Simulation summary

HSE06 gives Ga-on-Si substitution near the Si3N4/polar Al0.25Ga0.75N interfaces (4.0 Å into a-Si3N4 from interface 1, where Si3N4 meets the metal-polar (0001) face of Al0.25Ga0.75N, site with 4 bonds to N) (remark: one site in one model; a metastable level; the glass itself may hold the carrier; this method missed its lab check) a vertical transition level relative to the valence band maximum of Al0.25Ga0.75N, q = 0 → -1 of 1.80 eV, a structural relaxation energy after vertical charging, q = 0 to q = -1 of 0.81 eV and a mass-weighted atomic displacement on charge capture or emission, ΔQ (0/-1) of 1.7 amu^½ Å.